Computed values

formula	case	theory	remark	²⁹Si isotropic hyperfine coupling constant [MHz]	anisotropic ²⁹Si hyperfine constant b (A∥ = a + 2b) [MHz]
c-Si	(V(Si)–Se(Si)) defect complex, charge 0, spin 1, about C3v symmetry, nucleus: Si with 4 Si at 2.35 to 2.37 Å, 2.37 Å from the atom with the most spin, mean of 6 alike	HSE06 hybrid DFT	the ground state is unsure; the isotropic part lacks core polarization	-11.3	-2.32